Computed values

Task: estimate the r2SCAN+D3(BJ) result for an Al atom occupying a vanadium lattice site in 1T-vanadium disulfide (on 1 of 9 sublattice sites).
Answer: electronic DOS in a window of about ±0.4 eV centered on the Fermi energy 0.451 states/eV per atom, electron spin polarization in an energy window around E_F 67.99 %, M_tot per cell 7.173 μ_B and highest spin magnetic moment among all atomic sites 1.127 μ_B

Q: What does HSE give for CoCuF6 [C2/m]?
A: The highest spin magnetic moment among all atomic sites is 3.251 μ_B.